Calculated properties

| Compound | Space group | System | Theory | Density of states within about 0.4 eV of the Fermi level [states/eV per atom] |
|---|---|---|---|---|
| Mo3Te8Ti | Pmm2, orthorhombic | Sb_Te (site 3 of 4), 1 in 16 | r2SCAN meta-GGA | 0.443 |